| Compound | Symmetry | System | Theory | Remark | E_vac − E_VBM [eV] | measured |
|---|---|---|---|---|---|---|
| AgNaO(110) surface | F4̄3m | 8.1 Å film | HSEsol | - | 4.22 | - |
| ordered ZnSe₀.₂Te₀.₈(100) surface | Imm2 | 6.4 Å film | DFT (PBEsol) | - | 5.29 | - |
| AlGaInSb₃(100) surface | Imm2 | 11.1 Å film | HSE06@PBE | - | 4.84 | - |
| Janus SnSSe | P3m1 | two-dimensional (2D) nanosheet, 2 layers | HSE06@PBE | doubtful | 6.31 | - |
| Si₂CGe(010) surface | Cm | 6.8 Å film | PBEsol+D3(BJ) | - | 4.99 | - |
| Ag2AlGaAs2I2 | C2 | (100) surface, 6.1 Å film | DFT (PBEsol) | - | 4.83 | - |
| alpha-molybdenum trichloride | C2/m | two-dimensional (2D) nanosheet, 2 layers | HSE06@PBE | - | 5.92 | - |
| lithium metagermanate(100) surface | Cmc2₁ | 14.5 Å film | HSE06@PBE | - | 7.50 | - |
| AlInTe₃(0001) surface | R3̄ | 19.5 Å film | DFT (PBEsol) | - | 5.24 | - |
| In5GaSe6 | - | sheet | revPBE | doubtful | 5.87 | - |
| ordered Mg₀.₅Zn₀.₅O(100) surface | Pmn2₁ | 6.5 Å film | PW91 | - | 5.72 | - |
| GaTeCl | Pnnm | two-dimensional (2D) nanosheet, 3 layers | r²SCAN+D3(BJ)-ATM | - | 6.82 | - |
| WSSe | - | two-dimensional (2D) nanosheet | HSE06 hybrid DFT | doubtful | 5.51 | - |
| Zn₃SSeTe(112̄0) surface | P3m1 | 8.1 Å film | DFT (PBEsol) | - | 5.52 | - |
| beta-mercury sulfide(110) surface | F4̄3m | 16.6 Å film | HSE06 hybrid DFT | - | 6.06 | HgS (phase not stated): ionisation energy 5.9 eV (photoelectric threshold) |
| GaAsP2Se6 | R3 | sheet, 1 layer | PBE+rVV10L | - | 5.20 | - |
| Li2BaSi | Pmmn | (100) surface, 4.7 Å film | DFT (PBE) | - | 2.42 | - |
| GaAlO3 | - | (100) film, about 12 Å thick (on the ordered crystal's own axes) | DFT (PBEsol) | - | 6.83 | - |
| Sb₂SeTe₂ | R3m | two-dimensional (2D) nanosheet, 1 layer | PBE+D3(BJ) | doubtful | 5.41 | - |
| zinc-blende GaN | F-43m | (110) surface, 6.4 Å film | HSE06@PBE | - | 6.67 | GaN (P63mc): ionisation energy 7.5 eV (p-type; sum of electron affinity and band gap) |
| ordered Sn₀.₂₅Si₀.₇₅C(112̄0) surface | P3m1 | 6.4 Å film | DFT-LDA | - | 5.37 | - |
| rock-salt barium selenide(001) surface | Fm3̄m | 16.4 Å film | PBEsol+SOC | - | 4.11 | BaSe (cubic, Fm-3m): ionisation energy 4.7 eV (298 K, photoelectric threshold) |
| ordered In₀.₅Ga₀.₅Sb(112̄0) surface | P3m1 | 8.9 Å film | HSE06 hybrid DFT | - | 5.11 | - |
| gold(III) oxide(010) surface | Fdd2 | 9.6 Å film | DFT (PBE) | - | 6.55 | - |
| ordered Hf₀.₅Zr₀.₅S₂ | P2/m | two-dimensional (2D) nanosheet, 1 layer | PBE+D3(BJ) | - | 6.37 | - |
| Al₆TeS₂Se₃ | - | two-dimensional (2D) nanosheet | PBEsol+D3(BJ) | doubtful | 5.73 | - |
| SrPbCl4 | - | (11-20) film, about 8 Å thick ({110} on the underlying cubic axes) | DFT (PBE) | - | 6.27 | - |
| GeBi₂Te₄ | R3m | two-dimensional (2D) nanosheet, 1 layer | rev-vdW-DF2 | doubtful | 5.42 | - |
| In₆Te₃Se₂S | - | two-dimensional (2D) nanosheet | WC | doubtful | 5.39 | - |
| WMoTe4 | Cm | sheet, 1 layer | DFT (PBEsol) | - | 4.78 | - |
| Si₅C(100) surface | I4̄m2 | 3.6 Å film, hydrogen-capped | DFT (PBEsol) | - | 4.30 | - |
| chalcopyrite silver aluminum telluride(110) surface | - | 6.6 Å film | PBEsol+D3(BJ) | - | 5.29 | - |